| crystal | symmetry | functional | result |
|---|---|---|---|
| TaSr2BaN3 | Amm2, #38 | HSE06 | average distance from Ba to its 4 nearest neighbors 2.788 Å |
| PbBaO2 | Pmc21, #26 | HSE06+D3 | average distance from Ba to its 4 nearest neighbors 2.693 Å |
| Zn3Sr2BaO6 | C2, #5 | HSE06 | average distance from Ba to its 4 nearest neighbors 2.655 Å; average distance from Sr to its 4 nearest neighbors 2.490 Å |